In the lab, GaAs0.25Sb0.75 (alloy, F-43m) shows a band gap of 0.68 eV (polycrystal, 300 K, optical). When ordered GaAs0.25Sb0.75 (space group No. 121) is calculated with CAM-B3LYP, the calculated E_g (direct) is 2.824 eV. When Ag2 Ba2 Bi2 S3 Se3 (space group No. 6) is calculated with DFT-r2SCAN, the mean distance d_avg of the 10 nearest atoms from the Ba site is 3.446 Å. We ran DFT-HSE06 on Co1 La3 Mg3 Pd2 (space group No. 189) and found that its calculated bandgap is 0.00 eV. When Ag4 Cu4 Ru1 (space group No. 139) is calculated with DFT-PBEsol, the C13 is 129.0 GPa, the C33 is 182.7 GPa, the C44 is 68.36 GPa, the maximum atom-resolved spin moment is 0.631 μB, the Voigt-Reuss-Hill Poisson ratio ν_VRH is 0.368 and the polycrystalline longitudinal sound velocity is 4.498 km/s. We ran Stillinger-Weber (force field) on Cd5 S2 Te4 Zn1 (space group No. 156) and found that its volume per atom is 29.8 Å^3/atom. When Ce1 Ge3 Ir1 (space group No. 107) is calculated with MS1, the magnetic moment per atom is 0.19 μB/atom. We ran r2SCAN+D3(BJ) on Au1 P1 S2 (space group No. 6) and found that its isotropic shear modulus μ (Hill approximation) is 17.63 GPa, its aggregate Young's modulus Y (VRH) is 44.62 GPa and its Voigt-Reuss-Hill Poisson ratio ν_VRH is 0.266. We ran PET-OMAD-S (machine-learned potential) on Pb4 Se7 Zn3 (space group No. 160) (at 4 GPa) and found that its volume per atom is 22.3 Å^3/atom. We ran DFT-PBEsol on Ag3 In4 Ni5 (space group No. 156) (+3% uniaxial strain along [11-20]) (remark: doubtful) and found that its energy relative to the unstrained structure is 0.968 meV atom⁻¹. We ran DFT-PBEsol on Cr3Al (space group Pm-3n) and found that its volume per atom is 11.7 Å^3/atom. We ran DFT-HSE06 on Al4 Mg1 Pd5 (space group No. 123) (remark: doubtful: it includes the strain energy of another functional's geometry) and found that its ΔH_f is -1.03 eV per atom. When VMnAl2 (space group P4/mmm) is calculated with DFT-PBEsol, the S-wave velocity of the polycrystalline material is 3.705 km/s and the θ_D from elastic constants is 518.8 K. We ran GAM on BaSrCrNbO6 (space group F-43m) (no spin) and found that its energy referenced to the state obtained from a ferromagnetic (FM) initial guess is 1790 meV per Cr atom. When Hf3Fe4Ga (space group R-3m) is calculated with rVV10 (remark: without LO-TO splitting), the highest-frequency Γ mode without LO–TO splitting is 242 cm⁻¹. When C4H12F4O2Te2Pb2 (space group No. 2) (at 4.5 GPa) is calculated with r2SCAN+rVV10+SOC, the m_e* is 0.78 mₑ. When C2 Ge5 Hf3 Si4 (space group No. 160) is calculated with DFT-r2SCAN, the ΔH_f is 0.19 eV per atom.